Computed values

[DD-r2SCAN] baddeleyite-type hafnium oxide, N_O center, O site, CN = 3 (Hf), d_avg = 2.08 Å, M = 1 μB (q = 0), 0 μB (q = -1), metastable at q = -1 (remark: one charge is never the lowest (negative U); such values missed their lab check): Eem^vert (e⁻ capture, initial q = 0) = 2.66 eV, optical ionization energy (vertical) for electron detrapping from charge -1 = 5.10 eV